Formula & Symmetry & System & Functional & Remark & Isotropic ¹⁷⁷Hf hyperfine coupling a [MHz] & Axial ¹⁷⁷Hf hyperfine coupling b (A∥ = a + 2b) [MHz] \\
\hline
monoclinic HfO2 & P21/c & C on O's site next to a vacancy of O, charge +1, spin 1/2, on the O site with 4 Hf at a mean 2.20 Å and the O site with 3 Hf at a mean 2.08 Å, about C1 symmetry, nucleus: Hf with 6 O at 2.05 to 2.28 Å and 1 C at 2.37 Å, 2.37 Å from the atom with the most spin & DD-PBE0 on HSE06 geometries & this charge is never the stable one; the isotropic part lacks core polarization & 28.5 & 5.60 \\